Calculated properties

amorphous multicomponent oxide with In, Ga and Zn cations in a mole ratio of 2:2:1, O atom (bonded to 1 In, 2 Ga and 1 Zn; 3.21 Å from the defect) at interstitial H (charge -1; as a hydroxyl; nearest metals Ga at 2.4 Å, In at 2.6 Å, In at 2.7 Å, In at 3.2 Å and In at 3.2 Å) by LAK on r²SCAN geometries (remark: such values missed their lab check; a learned potential made the glass; metals trap two of the electrons, and in HSE06 such forms are almost never as stable as charge +1; includes a lasting rearrangement of the glass) -> ¹⁷O quadrupole coupling constant (C_Q) -2.86 MHz
Al<sub>2</sub>La in Fd-3m, aluminum–lanthanum divacancy by r²SCAN + transition-state theory with r²SCAN vibrations (remark: this method missed its lab check on diffusion in compounds) -> log10 D<sub>d</sub> (D<sub>d</sub> in cm²/s, diffusivity of the defect itself, T = 300 °C) -9.9
bare TiN(100), surface Ti atom (bonded to 5 N, and to O of the adsorbate; 0.2 Å above the adsorbate-free surface's top heavy atom) beside the adsorbed product of the step MoO2Cl2 → MoO2Cl* + Cl*, coverage 0.86 per nm² by PBEsol ΔSCF on r²SCAN+rVV10 geometries (remark: its lab check passed, but had no case like this; its calibration, in a metal, may not carry over; the product may have lower forms) -> binding energy of the Ti 2p3/2 photoemission line (zero at the Fermi level, calibrated using one measured line) 455.29 eV
(0001) face of 4H-SiC with one hydrogen atom bonded to every surface silicon atom, etch step (*C)3SiH + CH3(g) → (*C)3Si• + CH4(g) (CH3• taking H), 0.98 nm² cell by transition-state theory on HSE06-D3(BJ)//r²SCAN+rVV10 with a CCSD(T) cluster correction (remark: this method missed its lab check on barriers; on the hexagonally stacked one of this polytype's two terraces; semilocal DFT tends to lower or remove radicals' barriers) -> common logarithm of the rate in s⁻¹ per empty site for crossing the barrier from the gas at 1 Torr and 25 °C 0.5, common logarithm of the rate in s⁻¹ per empty site for crossing the barrier from the gas at 1 Torr and 250 °C 2.2, common logarithm of the rate in s⁻¹ per empty site for crossing the barrier from the gas at 1 Torr and 600 °C 3.3
Sb substituting for one Si atom at a depth of 1.4 Å in Si-terminated RhSi(011) (MnP structure), axes b < a < c, Sb relaxes off the site by rev-vdW-DF2 (remark: this method missed its lab check on pure metals) -> Sb-on-Si defect formation energy E<sub>f</sub> (chemical potentials: gas-phase SbH<sub>3</sub> − 3/2 H<sub>2</sub> for Sb, elemental solid for Si) -0.46 eV, ΔE<sub>seg</sub> (this site minus the equivalent site at 4.2 Å depth) -0.35 eV
metallic rhodium in Fm-3m, suspended (110)-oriented film, 0.94 nm in thickness,, 7 atomic layers by PBEsol on rescaled r²SCAN geometries (remark: not checked against measurements) -> energy ΔE above the bulk crystalline phase (T = 0 K) 0.518 eV per atom, excess energy per unit nominal surface area at 0 K 2.88 J/m²
TiO<sub>2</sub>:Al (rutile, 2 Al_Ti + 1 V_O in 16 f.u.), lowest arrangement found, (110) film clamped to the lattice of SnO2, space group P1, the ideal rutile cell's axes a ≤ b, single domain at 0 K and fixed strain by PBEsol (remark: the same calculation in r2SCAN+rVV10 missed its lab check; the rutile cell can't hold a distortion that may lower it; for one orientation of the dopants; the cell is polar, so this may be a frozen ferroelectric's response; undoped rutile TiO2 comes out much too soft) -> smallest principal value of the zero-frequency dielectric tensor 37.0, principal static dielectric constant ε<sub>2</sub> (ε<sub>1</sub> ≤ ε<sub>2</sub> ≤ ε<sub>3</sub>) 44.0, maximum principal static relative permittivity 84.0
hafnon (hafnium orthosilicate), V<sub>Si</sub>, charge -1, spin 1/2, about C1 symmetry, nucleus: Hf with 8 O at 1.97 to 2.40 Å, 3.2 Å from the atom with the most spin by HSE06 (remark: the isotropic part lacks core polarization) -> A<sub>iso</sub>(¹⁷⁷Hf) -5.29 MHz, ¹⁷⁷Hf dipolar HFC A<sub>dip</sub> (A∥ = A<sub>iso</sub> + 2A_dip) -0.21 MHz
gas-phase reaction Zn(NEt2)2 → Zn(NEt2) + NEt2 by a collision-limit estimate on ωB97M(2)//PBE0-D3(BJ) (remark: not checked against measurements) -> upper bound on log10(k∞/s⁻¹) at 200 °C -14.2, upper bound on log10(k∞/s⁻¹) at 300 °C -8.1, upper bound on log10(k∞/s⁻¹) at 400 °C -3.8
bare MgO(100) facet, reaction SiMe3(NMe2) → SiMe3* + NMe2* (dissociative adsorption), 1.41 nm² cell by r²SCAN+rVV10 (remark: the saddle covers only part of the step) -> Bader charge of the reacting Mg atom at the transition state 1.74 e, Bader charge of the reacting O atom at the transition state -1.72 e, Bader charge of the reacting Si atom at the transition state 2.99 e, Bader charge of the reacting N atom at the transition state -1.41 e
indium gallium zinc oxide in P2/m, Ga<sub>Zn</sub>–V<sub>In</sub> center, Ga and Zn ordered in rows, charge -1, spin 1/2, on the In site with 6 O at a mean 2.19 Å, about Cs symmetry, nucleus: In with 6 O at 2.10 to 2.27 Å, 2.22 Å from the atom with the most spin, mean of 2 alike by PBEsol on HSE06 geometries (remark: the isotropic part lacks core polarization) -> ¹¹⁵In isotropic hyperfine constant -85.3 MHz, ¹¹⁵In anisotropic HF coupling A<sub>aniso</sub> (A∥ = A<sub>iso</sub> + 2A_aniso) -1.71 MHz
the reaction CHCC* → CHC* + C* on Si-terminated PtSi(011) (axes b < a < c) by harmonic transition-state theory on optB88-vdW//rev-vdW-DF2 (remark: the same calculation in rev-vdW-DF2 missed its lab check on barriers; the surface itself rearranges) -> log10 of the forward rate constant in s⁻¹ at 200 °C -13.7, log10 of the forward rate constant in s⁻¹ at 300 °C -9.2, log10 of the forward rate constant in s⁻¹ at 400 °C -6.0, common logarithm of the rate constant of the back reaction in s⁻¹ per site, at 300 °C and unit coverages 2.0
flake-C10 adsorbed on Ir(211), flake-C10: two fused rings of six bare carbon atoms by RPBE//rev-vdW-DF2 (remark: the same calculation in rev-vdW-DF2 missed its lab check) -> formation energy relative to CH<sub>4</sub>(g) and H<sub>2</sub>(g) 19.19 eV
amorphous SiOCN containing 11 atomic percent hydrogen (modeled as Si<sub>40</sub>O<sub>40</sub>N<sub>18</sub>C<sub>10</sub>H<sub>14</sub>), one Kr atom, at one cell's bottleneck, in a ring of 9 Si, 2 C, 4 N and 3 O atoms, centred 1.82 Å from the nearest atom of the undisturbed glass, closest contact Kr to H 2.44 Å by r²SCAN+rVV10 (remark: the glass is a bond-switching model) -> hop length 8.5 Å, maximum displacement of any glass atom between the initial and final states of the hop 0.4 Å, single-hop migration barrier from the shallower site (coarser settings) 1.61 eV, saddle-point energy of that single hop relative to its lower-energy endpoint (lower-precision settings) 2.10 eV
Br⁺ + Ag + 2e⁻ channel in the electron ionization of gas-phase AgBr by CCSD(T)//ωB97X-D3(BJ) (remark: not checked against measurements; includes a large, rough spin-orbit shift) -> thermochemical threshold E<sub>th</sub>(0 K) 14.43 eV
fcc scandium(II) hydride by RPBE//rev-vdW-DF2 (remark: not checked against measurements) -> formation energy -0.6 eV per atom [measured: formation enthalpy = -208 kJ/mol]